wurtzite GaAs in P63mc, (10-10) surface, 10.4 Å film by HSE06@PBE → calculated smallest valence-to-conduction band gap at the same k-point 1.657 eV; vs measured: bulk GaAs (F-43m): band gap 1.43 eV (bulk)
Cd₅S₃Se₂ in R3m, point defect Sb_Se (site 1 of 2), 12.5% Sb doping by B3LYP → calculated highest occupied to lowest unoccupied eigenvalue gap 0.000 eV